- delafossite silver aluminium oxide [No. 166], uniaxial strain ∥ [1-100]: -2.25%: HSE06 theoretical smallest direct gap 4.125 eV